When GaAl3O6 (P-1) is calculated with r²SCAN, the ΔEf is -2.99 eV per atom.
We ran r2SCAN+rVV10 on Ni3CuGeSi3 (Pm) and found that its modulus of rigidity is 66 GPa and its Young's modulus of elasticity is 173 GPa.